Formula & Method & Remark & Calculated Tauc gap [eV] & Index of refraction at 633 nm \\
\hline
amorphous Hf73Ba27 oxynitride with 49% N & r2SCAN with HSE06's shift & a learned potential made the glass & 2.951 & 2.311 \\
non-crystalline (TiO$_{2}$)$_{0.758}$(Nb$_{2}$O$_{5}$)$_{0.242}$ & r2SCAN with HSE06's shift & a learned potential made the glass & 4.061 & 2.340 \\